First-principles data

With optB88-vdW, we obtain for NbW3Se6Te2 [Pm, no. 6] (+0.8% uniaxial strain along [010]) (remark: doubtful) a DOS within ~0.4 eV of E_F of 0.275 states/eV per atom.